Computed values

HSE06 on r²SCAN geometries gives a Zn atom (bonded to 4 O; 3.44 Å from the defect) at an O vacancy (charge 0; the missing O was bonded to 2 Ga and 1 Zn; nearest metals Ga at 1.6 Å, Zn at 1.8 Å, Ga at 2.3 Å, Ga at 2.5 Å and Zn at 3.4 Å) in gallium zinc oxide (amorphous, 2 Ga per 1 Zn) (remark: such values missed their lab check; a learned potential made the glass) a ⁶⁷Zn quadrupole coupling C_Q (eQV_zz/h) of -25.1 MHz.
LAK on r²SCAN geometries gives a Zn atom (bonded to 4 O; 3.38 Å from the defect) at interstitial H (charge -1; as a hydroxyl; nearest metals Zn at 2.3 Å, Zn at 2.5 Å, Zn at 2.8 Å, Zn at 3.0 Å and Zn at 3.4 Å) in gallium zinc oxide (amorphous, 1 Ga per 5 Zn) (remark: such values missed their lab check; a learned potential made the glass; metals trap two of the electrons, and in HSE06 such forms are almost never as stable as charge +1; includes a lasting rearrangement of the glass) a ⁶⁷Zn quadrupole coupling C_Q (eQV_zz/h) of 46.3 MHz.
DFT (r2SCAN) predicts that a Zn atom (bonded to 3 O and 1 H; to 4 O without the defect; 1.75 Å from the defect) at an O vacancy holding one H (charge +1; as H on metal; the missing O was bonded to 1 In and 3 Zn; nearest metals Zn at 1.9 Å, Zn at 2.3 Å, Zn at 2.5 Å, In at 2.8 Å and Zn at 3.8 Å) in amorphous In-Ga-Zn oxide (In:Ga:Zn = 2:1:2) (remark: such values missed their lab check; a learned potential made the glass; the sign means little, as η is near 1) has a ⁶⁷Zn quadrupole coupling C_Q (eQV_zz/h) of 16.2 MHz and an EFG asymmetry parameter η of 0.99.
DFT (r2SCAN) gives a Zn atom (bonded to 3 O and 1 H; to 3 O without the defect; 1.68 Å from the defect) at interstitial H (charge -1; as H on metal; nearest metals Zn at 1.7 Å, Zn at 1.7 Å, Zn at 2.9 Å, Zn at 3.1 Å and Zn at 3.2 Å) in indium zinc oxide (amorphous, 1 In per 5 Zn) (remark: such values missed their lab check; a learned potential made the glass; usually not the lowest form at this charge) a ⁶⁷Zn quadrupole coupling C_Q (eQV_zz/h) of 18.8 MHz and an EFG asymmetry parameter η of 0.70.
LAK on r²SCAN geometries predicts that a Zn atom (bonded to 4 O; to 5 O without the defect; 3.15 Å from the defect) at interstitial H (charge -1; as a hydroxyl; nearest metals Zn at 2.4 Å, Ga at 2.4 Å, Ga at 2.6 Å, Ga at 2.8 Å and Zn at 3.1 Å) in amorphous 1:3:6 indium-gallium-zinc oxide (remark: such values missed their lab check; a learned potential made the glass; metals trap two of the electrons, and in HSE06 such forms are almost never as stable as charge +1) has a ⁶⁷Zn quadrupole coupling C_Q (eQV_zz/h) of -18.9 MHz.
LAK on r²SCAN geometries gives a Zn atom (bonded to 4 O; 2.48 Å from the defect) (the lower in coupling of 2 such) at interstitial H (charge -1; as a hydroxyl; nearest metals Zn at 2.5 Å, Zn at 2.5 Å, Zn at 2.5 Å, Zn at 2.8 Å and Ga at 3.2 Å) in amorphous 1:1:4 indium-gallium-zinc oxide (remark: such values missed their lab check; a learned potential made the glass; it may ionize in a larger cell; metals trap two of the electrons, and in HSE06 such forms are almost never as stable as charge +1) a ⁶⁷Zn quadrupole coupling C_Q (eQV_zz/h) of -16.3 MHz.
DFT (r2SCAN) gives a Zn atom (neighbours O at 1.86 and 1.97 Å; H at 1.57 Å; nearest metal Ga at 2.99 Å; 1.57 Å from the defect) at an O vacancy with one H 3.7 Å away (charge -1; as H on metal; the missing O was bonded to 1 In and 2 Zn; the metals nearest to the vacant site are In at 1.7 Å, Zn at 1.8 Å, Zn at 1.9 Å, Zn at 2.5 Å and Zn at 3.2 Å) in low-density amorphous InGaZnO4 (5.24 g/cm³) (remark: such values missed their lab check; a learned potential made the glass; metals trap two of the electrons, and in HSE06 such forms are almost never as stable as charge +1) a ⁶⁷Zn quadrupole coupling C_Q (eQV_zz/h) of 51.8 MHz and an EFG asymmetry parameter η of 0.54.
LAK on r²SCAN geometries gives a Zn atom (bonded to 4 O; to 5 O without the defect; 3.42 Å from the defect) at interstitial H (charge -1; as H on metal; nearest metals Zn at 1.7 Å, Zn at 1.7 Å, Ga at 2.6 Å, Ga at 3.0 Å and Zn at 3.4 Å) in gallium zinc oxide (amorphous, 1 Ga per 1 Zn) (remark: such values missed their lab check; a learned potential made the glass; the structure isn't a minimum in HSE06; usually not the lowest form at this charge) a ⁶⁷Zn quadrupole coupling C_Q (eQV_zz/h) of 26.2 MHz.
DFT (r2SCAN) gives a Zn atom (bonded to 4 O at 1.93 to 2.12 Å) in amorphous In-Ga-Zn oxide (In:Ga:Zn = 1:2:1) (defect-free, quenched sample 6) (remark: such values missed their lab check; a learned potential made the glass) a ⁶⁷Zn quadrupole coupling C_Q (eQV_zz/h) of 41.3 MHz and an EFG asymmetry parameter η of 0.41.
DFT (r2SCAN) gives a Zn atom (bonded to 4 O; 3.34 Å from the defect) at an O vacancy with one H 3.6 Å away (charge -1; as H on metal; the missing O was bonded to 1 In, 2 Ga and 1 Zn; the metals nearest to the vacant site are Ga at 1.3 Å, In at 1.7 Å, Zn at 2.7 Å, Ga at 3.1 Å and Zn at 3.3 Å) in amorphous 2:1:3 indium-gallium-zinc oxide (remark: such values missed their lab check; a learned potential made the glass; metals trap two of the electrons, and in HSE06 such forms are almost never as stable as charge +1) a ⁶⁷Zn quadrupole coupling C_Q (eQV_zz/h) of 16.0 MHz and an EFG asymmetry parameter η of 0.68.
LAK on r²SCAN geometries predicts that a Zn atom (bonded to 5 O; 2.64 Å from the defect) at interstitial H (charge +1; as a hydroxyl; nearest metals Ga at 2.3 Å, Ga at 2.4 Å, Zn at 2.5 Å, Zn at 2.6 Å and Ga at 3.1 Å) in amorphous 1:4:1 indium-gallium-zinc oxide (remark: such values missed their lab check; a learned potential made the glass) has a ⁶⁷Zn quadrupole coupling C_Q (eQV_zz/h) of 10.2 MHz.
HSE06 on r²SCAN geometries gives a Zn atom (bonded to 4 O; 2.87 Å from the defect) (the lower in coupling of 2 such) at an O vacancy (charge +2; the missing O was bonded to 2 In and 2 Zn; nearest metals In at 2.4 Å, In at 2.5 Å, Zn at 2.5 Å, Zn at 2.9 Å and Zn at 2.9 Å) in indium zinc oxide (amorphous, 1 In per 3 Zn) (remark: such values missed their lab check; a learned potential made the glass) a ⁶⁷Zn quadrupole coupling C_Q (eQV_zz/h) of -15.1 MHz.
LAK on r²SCAN geometries gives a Zn atom (bonded to 5 O; 2.32 Å from the defect) at an O vacancy holding one H (charge +1; as H on metal; the missing O was bonded to 2 In, 1 Ga and 1 Zn; nearest metals Ga at 1.8 Å, Zn at 2.3 Å, In at 2.6 Å, In at 2.9 Å and In at 3.1 Å) in amorphous 3:1:1 indium-gallium-zinc oxide (remark: such values missed their lab check; a learned potential made the glass) a ⁶⁷Zn quadrupole coupling C_Q (eQV_zz/h) of 17.6 MHz.
LAK on r²SCAN geometries gives a Zn atom (bonded to 4 O; 3.86 Å from the defect) at interstitial H (charge +1; as a hydroxyl; nearest metals Zn at 2.4 Å, Ga at 2.4 Å, Zn at 2.5 Å, Zn at 2.7 Å and Ga at 2.9 Å) in gallium zinc oxide (amorphous, 1 Ga per 2 Zn) (remark: such values missed their lab check; a learned potential made the glass; the sign means little, as η is near 1) a ⁶⁷Zn quadrupole coupling C_Q (eQV_zz/h) of 18.2 MHz.
DFT (r2SCAN) gives a Zn atom (bonded to 3 O and 1 H; to 4 O without the defect; 1.73 Å from the defect) at an O vacancy with one H 3.9 Å away (charge -1; as H on metal; the missing O was bonded to 1 In and 3 Zn; the metals nearest to the vacant site are In at 1.7 Å, Zn at 1.8 Å, In at 2.4 Å, In at 2.5 Å and Zn at 3.2 Å) in amorphous In-Zn oxide (In:Zn = 1:2) (remark: such values missed their lab check; a learned potential made the glass; it may ionize in a larger cell; metals trap two of the electrons, and in HSE06 such forms are almost never as stable as charge +1; includes a lasting rearrangement of the glass) a ⁶⁷Zn quadrupole coupling C_Q (eQV_zz/h) of 19.2 MHz and an EFG asymmetry parameter η of 0.54.
HSE06 on r²SCAN geometries gives a Zn atom (bonded to 4 O; 3.30 Å from the defect) at an O vacancy (charge 0; the missing O was bonded to 1 In and 2 Ga; nearest metals Ga at 1.6 Å, Ga at 1.8 Å, In at 2.5 Å, Ga at 3.0 Å and Zn at 3.2 Å) in amorphous 1:3:2 indium-gallium-zinc oxide (remark: such values missed their lab check; a learned potential made the glass) a ⁶⁷Zn quadrupole coupling C_Q (eQV_zz/h) of -24.0 MHz.
DFT (r2SCAN) gives a Zn atom (bonded to 5 O at 1.93 to 2.24 Å) in indium zinc oxide (amorphous, 2 In per 1 Zn) (pristine structure from quench run 7) (remark: such values missed their lab check; a learned potential made the glass) a ⁶⁷Zn quadrupole coupling C_Q (eQV_zz/h) of -21.7 MHz and an EFG asymmetry parameter η of 0.17.
HSE06 on r²SCAN geometries predicts that a Zn atom (bonded to 4 O and 1 H; to 4 O without the defect; 1.85 Å from the defect) at an O vacancy holding two H (charge 0; as two H on metals; the missing O was bonded to 1 Ga and 2 Zn; nearest metals Ga at 1.9 Å, Zn at 1.9 Å, Zn at 2.1 Å, Zn at 3.1 Å and Ga at 3.3 Å) in amorphous 1:1:2 indium-gallium-zinc oxide (remark: such values missed their lab check; a learned potential made the glass) has a ⁶⁷Zn quadrupole coupling C_Q (eQV_zz/h) of 12.0 MHz.
HSE06 on r²SCAN geometries predicts that a Zn atom (bonded to 4 O at 1.94 to 2.04 Å) in amorphous 3:2:1 indium-gallium-zinc oxide (pristine structure from quench run 3) (remark: such values missed their lab check; a learned potential made the glass) has a ⁶⁷Zn quadrupole coupling C_Q (eQV_zz/h) of 9.2 MHz.
LAK on r²SCAN geometries gives a Zn atom (bonded to 4 O; 3.51 Å from the defect) at an O vacancy holding one H (charge -1; as H on metal; the missing O was bonded to 2 In, 1 Ga and 1 Zn; nearest metals Zn at 2.0 Å, In at 2.2 Å, In at 2.3 Å, Ga at 2.5 Å and Ga at 3.3 Å) in amorphous 4:1:1 indium-gallium-zinc oxide (remark: such values missed their lab check; a learned potential made the glass; it may ionize in a larger cell; metals trap two of the electrons, and in HSE06 such forms are almost never as stable as charge +1) a ⁶⁷Zn quadrupole coupling C_Q (eQV_zz/h) of 14.7 MHz.
LAK on r²SCAN geometries predicts that a Zn atom (bonded to 4 O; 3.91 Å from the defect) at an O vacancy (charge +2; the missing O was bonded to 2 Ga and 1 Zn; nearest metals Ga at 1.7 Å, Ga at 2.3 Å, Zn at 2.5 Å, Ga at 3.4 Å and Zn at 3.7 Å) in amorphous 2:3:1 indium-gallium-zinc oxide (remark: such values missed their lab check; a learned potential made the glass; includes a lasting rearrangement of the glass) has a ⁶⁷Zn quadrupole coupling C_Q (eQV_zz/h) of 26.9 MHz.
DFT (r2SCAN) gives a Zn atom (bonded to 4 O; 3.72 Å from the defect) at an O vacancy holding one H (charge +1; as H on metal; the missing O was bonded to 4 In; nearest metals In at 2.0 Å, In at 2.3 Å, In at 2.5 Å, In at 2.9 Å and Zn at 3.4 Å) in indium zinc oxide (amorphous, 5 In per 1 Zn) (remark: such values missed their lab check; a learned potential made the glass) a ⁶⁷Zn quadrupole coupling C_Q (eQV_zz/h) of -22.3 MHz and an EFG asymmetry parameter η of 0.59.